Simulation summary

* N3 Y1 Zr2 (101) in #139, half a layer of N termination above Zr, N and Y: r2SCAN meta-GGA workfunction 3.6 eV
* orthorhombic WP (101), P termination above P and W: r2SCAN meta-GGA workfunction 4.7 eV
* C15b CaMgNi<sub>4</sub> (111), Ni termination above Mg: r2SCAN meta-GGA workfunction 3.6 eV
* La3 Sn1 (110) in #221, LaSn termination above 2 La: r2SCAN meta-GGA workfunction 3.2 eV
* Cu1 Ge4 La2 Ni1 (001) in #38, half a layer of Ge termination above La: r2SCAN meta-GGA workfunction 4.2 eV
* In1 La1 Ni1 (0001) in #189, La<sub>3</sub>Ni termination above Ni<sub>2</sub>In<sub>3</sub>: r2SCAN meta-GGA workfunction 2.6 eV
* Sr3 Tl5 (110) in #63, Tl termination above Sr: r2SCAN meta-GGA workfunction 3.0 eV
* Au4 Ir1 Zn5 (101) in #123, AuZn termination above AuZn and IrZn: r2SCAN meta-GGA workfunction 4.3 eV
* As8 Te9 (0001) in #166, Te termination above As, Te, As, Te, Te, As, Te, As, Te and As: r2SCAN+rVV10 workfunction 4.5 eV
* As1 Ge1 La4 Se2 (001) in #10, half a layer of La termination above AsSe, 2 La and GeSe: r2SCAN+rVV10 workfunction 2.4 eV
* BaGaGe in P63/mmc, (0001) surface, ending in Ba over Ga: r2SCAN meta-GGA workfunction 2.6 eV
* Cu1 Ge1 P1 Se1 (0001) in #160, Cu termination above Se: r2SCAN meta-GGA workfunction 3.8 eV
* Pd3 Te2 (11-20) in #155, half a layer of Pd termination above 2 Te: r2SCAN meta-GGA workfunction 4.5 eV
* H-phase Ti<sub>2</sub>AlN (0001), Al termination above Ti: r2SCAN meta-GGA workfunction 4.0 eV
* BaSrMg2 in Fm-3m, (111) surface, ending in Ba over Mg: r2SCAN meta-GGA workfunction 2.1 eV
* Gd1 Ni3 (0001) in #166, half a layer of Ni termination above Gd: r2SCAN meta-GGA workfunction 3.0 eV